Calculated properties

Mn_Se point defect in suspended monolayer 2H-WSe2 by rev-vdW-DF2 (remark: a lower bound, as the guest's own compounds aren't counted; not checked against measurements) → formation energy of the neutral defect (W-rich, Mn from α-Mn) 2.66 eV, formation energy of the neutral defect (Se-rich, Mn from α-Mn) 3.41 eV
Ta on Mo's site in free-standing monolayer 2H-MoSe2 by HSE (remark: not checked against measurements) → formation energy for q = 0, chemical potentials from bcc Ta and bcc Mo -0.33 eV
single Br atom adsorbed on a suspended 2H-WS2 monolayer by HSE (remark: not checked against measurements) → neutral-state formation energy with the Br chemical potential set to elemental solid Br 0.81 eV
single In atom adsorbed on a suspended 2H-MoS2 monolayer by HSE (remark: depends on the cell's size; not checked against measurements) → neutral-state formation energy with the In chemical potential set to elemental solid In 1.24 eV